[PBEsol] monoclinic Ge6SnSi (Pm): ΔH_mix relative to Ge3Si (Pmn21) and Ge3Sn (Pmn21) = 20.04 meV per atom